Simulation summary

- TlAlSSe [R3m], (11$\bar{2}$0)-oriented surface, 3.7 Å thick film: PBEsol mean distance to the nearest neighbour 2.535 Å, distance between the film's outermost nuclei 2.349 Å, shortest distance between two atoms 2.280 Å
- W$_{2}$S$_{3}$Se [C2/m]: PBE+D3(BJ) lattice constant a 25.27 Å, lattice constant b 3.185 Å, lattice constant c 5.512 Å, density 8.313 g/cm³, mean distance to the nearest neighbour 2.428 Å, β of the conventional cell 102.1 °